Computed values

With DFT-r2SCAN, we obtain for Br bound to the Al vacancy in copper dialuminide in I4/mcm (Br coordinated by 6 Al and 4 Cu) a nearest Br–Al separation of 2.56 Å, a nearest Br–Cu separation of 2.73 Å and a d(Br–V_Al) with the vacancy at the nearest ideal Al site of 1.06 Å.